With optB88-vdW on rev-vdW-DF2 geometries, we obtain for an ordered monolayer of the thiol C12H10S (R-SH → RS* + ½ H2, R = biphenyl-4-yl) on clean cobalt (0001) surface (3.17 molecules/nm², 1 per cell) (remark: not checked against measurements; uncertain by about 0.2 μB) a spin moment of the ferromagnetic slab after coating minus that before of -0.9 μB per molecule.